DFT results

[rVV10] PtSnS2TeSe (C2/m, #12), +1.2% strain applied along the [010] axis: density of states within about 0.4 eV of the Fermi energy = 0.201 states/eV per atom, total energy per atom referenced to zero strain = 0.963 meV/atom, tension-positive uniaxial stress = 0.963 GPa
[HSE06+D3(BJ)] 4Ha-TaSe2, (0001) plane strained biaxially by -2%: density of states within about 0.4 eV of the Fermi energy = 0.532 states/eV per atom, total energy per atom referenced to zero strain = 12.55 meV/atom, mean in-plane stress (negative in compression) = -5.130 GPa